amorphous InGaZnO4, 12 non-hydroxyl O atoms (those within 4 Å of the defect) at interstitial H (charge +1; as a hydroxyl; nearest metals Ga at 2.4 Å, Zn at 2.5 Å, In at 2.7 Å, Ga at 2.8 Å and In at 3.1 Å)
functional: DFT (r2SCAN)
remark: not checked against measurements; a learned potential made the glass; without the cell's charged background, about 0.2 eV higher per unit of positive charge
mean O 1s binding energy shift in the initial-state approximation, relative to the same atoms without the defect: 0.17 eV

gaseous FeCpI(CO)2
functional: PBE0-D3(BJ)
dipole moment μ: 5.32 D
ε_HOMO: -6.31 eV
calculated E_LUMO − E_HOMO: 4.51 eV
zero-point correction: 274.1 kJ/mol
standard molar entropy at 298 K: 439 J/(mol K)
harmonic wavenumber of the most intense infrared absorption: 2122 cm^-1

monoclinic ZrO2, H_i-Al_Zr associate, charge 0, C1 symmetry, local vibrational mode: the 2nd highest of 2, a bend or wag of H across its bond to O
functional: HSE06 at r2SCAN's lattice
vibrational wavenumber in the harmonic approximation using a cell with 72 sites and a single k point: 947 cm^-1

gas-phase dissociation Te(iPr)F → Te(iPr) + F
functional: ωB97M-V//ωB97X-D3(BJ)
remark: not checked against measurements; a structure keeps a stray imaginary mode
0 K bond dissociation energy: 3.57 eV

the reaction Pt(acac)2(g) + SiH4(g) → PtSi(s) + 2 CH3C(O)CHCCH2(g) + H2(g) + 2 H2O(g), acac: acetylacetonate
functional: RPBE//rev-vdW-DF2
remark: this method missed its lab check, putting depositions too far uphill
reaction energy from total electronic energies: 0.46 eV
reaction Gibbs energy at 200 °C with all gaseous species at partial pressures of 1 bar: -2.16 eV
reaction Gibbs energy at 300 °C with all gaseous species at partial pressures of 1 bar: -2.68 eV
reaction Gibbs energy at 400 °C with all gaseous species at partial pressures of 1 bar: -3.19 eV

Lu3SnC (Pm-3m), r2SCAN structure
functional: DFT (r2SCAN)
ρ₀λ figure of merit in the constant-mean-free-path approximation: 20.6 ×10⁻¹⁶ Ω m²

(22-41)/(22-41) symmetric tilt interface with common [1-100] axis between two grains of hcp Hf
functional: DFT (r2SCAN)
remark: not checked against measurements; may depend on the cell's size
work of decohesion to relaxed, pristine free surfaces: 3.37 J/m²

Cu, v_Cu-mediated Mn_Cu diffusion, path: the lowest for long-range travel
functional: DFT-PBEsol
barrier height for migration: 0.75 eV

amorphous SiO2 with 4.1 Si-CH3 per nm², O atom (in OH; bonded to H, and to C of the surface; donating an H bond to O) of reacted O3 (split into CH3O (with CH3 from the slab, with no bond to the surface) and O2 (on C and Si)), coverage 0.69 per nm²
functional: r2SCAN ΔSCF on r2SCAN+rVV10 geometries
remark: not checked against measurements; one small patch, and a learned potential made the glass; other products may be lower
O 1s CLS vs. O-bonded O in gas-phase O3: -3.50 eV
initial-state contribution to the O 1s core-level shift relative to O bonded to O in gas-phase O3: -2.87 eV
screening contribution to the O 1s binding energy shift vs. O bonded to O in gaseous O3: -0.63 eV

a-MoO3 surface (4.1 OH nm⁻²) representing the native oxide of molybdenum, reaction SiMe3(NMe2) → SiMe3* + NMe2* (SiMe3(NMe2) = (dimethylamino)trimethylsilane), supercell area of 1.46 nm²
functional: HSE06-D3(BJ)//r2SCAN+rVV10
remark: not checked against measurements; one patch of a glass that a learned potential made
ΔE_rxn (separated reactants → adsorbed products): -1.32 eV

corundum (Al2O3), v_O-Ge_Al associate, charge 0, spin 1/2, about C1 symmetry, nucleus: Al with 5 O at 1.85 to 1.97 Å, 2.91 Å from the atom with the most spin
functional: PBEsol on HSE06 geometries
remark: the isotropic part lacks core polarization
²⁷Al isotropic hyperfine coupling constant: 310 MHz
²⁷Al anisotropic hyperfine constant b (A∥ = a + 2b): 15.2 MHz

electron-induced dipolar dissociation of gaseous MgCl(NCO) into Cl⁻ and Mg(NCO)⁺
functional: CCSD(T)//ωB97X-D3(BJ)
remark: not checked against measurements
thermochemical onset at 0 K: 9.00 eV

dissociative electron attachment to gas-phase GaCl2(AsH3) yielding Cl⁻ and GaCl(AsH3)
functional: B2GP-PLYP-D3(BJ)//ωB97X-D3(BJ)
remark: not checked against measurements
thermochemical onset at 0 K: -1.25 eV

Si30C10O55H30 supercell representing OSG (SiCOH) with 1 terminal methyl per 3 Si, reaction Si-CH3 + NH3 → Si-NH2 + CH4 of one molecule with one Si-CH3 bond, one bond picked for low TS energy, initial length 1.83 Å, attacked Si coordination: 3 O + 1 C, leaving C coordination: 3 H + 1 Si (110°, 111°, 112° to the bond), values at the TS
functional: r2SCAN+rVV10
remark: the glass is a bond-switching model
magnitude of the imaginary frequency with all other glass atoms fixed: 1377 cm^-1
r(Si_attacked–C_leaving): 2.30 angstrom
d(Si–N) between the attacked atom and the N from the molecule: 1.81 angstrom
separation between the incoming molecule's N and the transferred H: 1.23 angstrom
internuclear distance r from the migrating H to the leaving-group C: 1.47 angstrom

clean W(110) surface, reaction Mo(NMe2)4 → C8H23MoN4* + H* (by C-H scission; Mo(NMe2)4 = tetrakis(dimethylamido)molybdenum) at a full inhibitor layer of acetylacetone (enol) (bound by Hacac → C5H7O2* + ½ H2; 2.7 per nm²), supercell area of 1.48 nm²
functional: r2SCAN+rVV10
Bader charge on the reacting W atom in the transition state: 0.17 e
Bader charge on the reacting C atom in the transition state: 0.45 e
Bader charge on the reacting H atom in the transition state: -0.27 e

a free-standing (100) film of 6 cation layers cut from antipolar orthorhombic (Pbca) Hf0.5Zr0.5O2, indexed on a 10.0 × 5.2 × 5.1 Å cell, Hf and Zr in alternate planes, at +1.5% biaxial strain, bare
functional: r2SCAN+rVV10
remark: not checked against measurements
mean effective coordination number CN_eff for cation plane 1 from the top surface and its counterpart from the bottom surface: 5.3
mean effective coordination number CN_eff for cation plane 2 from the top surface and its counterpart from the bottom surface: 6.8
mean effective coordination number CN_eff for cation plane 3 from the top surface and its counterpart from the bottom surface: 6.9